Calculated properties

1. Mn8O10Cl3 in P1: r²SCAN+U conduction-band effective mass 6.60 m0
2. SrAgInF₆ in P4₂nm, no. 102: r2SCAN conduction-band effective mass 0.55 m0
3. Cs2Sn(NH2)6 in P-3: r²SCAN+rVV10 conduction-band effective mass 0.38 m0
4. C17H19IrOS in P-1: r²SCAN+rVV10 conduction-band effective mass 22.00 m0